According to RPBE ΔSCF on r2SCAN+rVV10 geometries, a surface Ir atom (bonded to 9 Ir, and to C of the adsorbate; 0.1 Å above the adsorbate-free surface's top heavy atom; one of 2 alike) beside intact adsorbed CF2 on bare Ir(111) slab (adsorbate coverage of 0.98 per nm²) (remark: its lab check passed, but had no case like this) has a core-level Ir 4f7/2 binding energy (from the Fermi level, calibrated to one measured line) of 60.50 eV and a core-level Ir 4f7/2 binding-energy shift (relative to the substrate's own line) of -0.30 eV.